DFT results

MnRhPtSn (F-43m) by AM05+SOC -> density of states within about 0.2 eV of the Fermi level 0.742 states/eV per atom, largest spin moment on one atom 3.784 μB, largest orbital moment on one atom, in size 0.034 μB
HfCuSi2 (P4/nmm) by PET-OMat-S (machine-learned potential) -> energy of formation -0.45 eV per atom
Ru6Ge2Si (P-6) by PBEsol -> lowest optical phonon at the zone centre (negative if imaginary) 79.32 cm⁻¹
HfTa2C3 (Immm) by TM -> energy of formation -0.86 eV per atom
LiThNTe (R-3m) by PBEsol -> elastic Debye temperature 276.1 K
La2BiO2 (I4/mmm), +2.25% shear strain between [001] and [100] by PBEsol -> density of states within about 0.2 eV of the Fermi level 0.157 states/eV per atom, energy relative to the unstrained cell 0.911 meV/atom, shear stress 0.567 GPa
cadmium monosulfide (CdS) (P6_3mc), 3 GPa by PBE0 -> theoretical band gap 2.95 eV [measured: CdS (zincblende, F-43m) at ambient pressure: band gap 2.4 eV (300 K, direct)]
InAu2AsS4 (P1), at 4 GPa by PBEsol (remark: without LO-TO splitting) -> top optical phonon 366 cm⁻¹
antiperovskite Co3InN by AM05+U -> net moment 0.47 μB per atom
Ca2ZnH3O3F3 (Cm) by SevenNet-0+D3(BJ) (machine-learned potential) -> bulk modulus 34 GPa
IrCo3Al4 (P4/mmm) by PET-OMat-S (machine-learned potential) -> elastic constant C44 131.3 GPa, Poisson's ratio (Hill average) 0.259, longitudinal speed of sound in a polycrystal 6.359 km/s, transverse speed of sound in a polycrystal 3.629 km/s, elastic Debye temperature 522.0 K
NaCuAsO4 (I-4) by r2SCAN (remark: doubtful) -> mean electron mass 6.88 electron masses
NaAg3ZrS4 (P-43m) by HSE06 -> theoretical smallest direct gap 2.980 eV
ordered Hg0.25Mg0.75S0.25Te0.75 (Amm2) by HSE06 -> theoretical smallest direct gap 1.374 eV, hole mass (harmonic mean over directions) 0.378 m_e
Ge2SnTe3S (Cm) by PBEsol -> volume 27.6 Å³ per atom
Sr2AuCuAs2 (P-6m2) by PET-MAD-S 1.6 (machine-learned potential) -> shear modulus (Hill average) 38.82 GPa, Young's modulus (Hill average) 95.39 GPa, elastic constant C11 132.9 GPa, elastic constant C12 41.10 GPa, elastic constant C13 28.79 GPa, elastic constant C33 81.86 GPa